First-principles data

B2GP-PLYP-D3(BJ)//ωB97X-D3(BJ) gives the gas-phase ion-pair formation e⁻ + ScCp2Br → ScCpBr⁺ + Cp⁻ + e⁻ (remark: not checked against measurements) an Eth (thermochemical, 0 K) of 8.56 eV.
CCSD(T)//ωB97X-D3(BJ) predicts that the gas-phase dissociative ionization e⁻ + WO2(OMe)2 → WO2(OMe) + OCH3⁺ (rearranged) + 2 e⁻ (remark: not checked against measurements) has an Eth (thermochemical, 0 K) of 11.78 eV.
CCSD(T)//ωB97X-D3(BJ) gives ion-pair production in the gas phase (e + TaF4(OH) → TaF3(OH)⁺ + F⁻ + e) (remark: not checked against measurements) an Eth (thermochemical, 0 K) of 9.68 eV.
ωB97M-V//ωB97X-D3(BJ) predicts that the gas-phase dissociative electron attachment e⁻ + CrO2(OH)(OtBu) → CrO2(OtBu) + OH⁻ (remark: not checked against measurements; the double hybrid and the other functionals disagree) has an Eth (thermochemical, 0 K) of 1.50 eV.